Computed values

polar orthorhombic HfO2 [No. 29], Ti on the Hf site, net spin 1 μB at charge -1 and 2 μB at charge -2 by DFT (r2SCAN) (remark: such values missed their lab check) → energy released on relaxing charge state -1 from the equilibrium geometry of charge state -2 to its own 0.80 eV, Huang–Rhys factor on the q = -1 potential energy surface, starting from the q = -2 structure 14, effective vibrational quantum ħΩ at charge -1 along the generalized coordinate Q between charge states -1 and -2 50 meV, energy released on relaxing charge state -2 from the equilibrium geometry of charge state -1 to its own 0.68 eV, Huang–Rhys factor on the q = -2 potential energy surface, starting from the q = -1 structure 12, effective vibrational quantum ħΩ at charge -2 along the generalized coordinate Q between charge states -1 and -2 45 meV